Computed values

hybrid DFT (HSE06) gives Zn on B's site in BN (space group F-43m) (charge 0, spin 1/2, about C3v symmetry, nucleus: B with 4 N at 1.50 to 1.58 Å, 3.19 Å from the atom with the most spin, mean of 6 alike) (remark: the sign means little, as η is near 1) a quadrupole coupling eQVzz/h of ¹¹B of -0.46 MHz and a field-gradient asymmetry η of 0.98.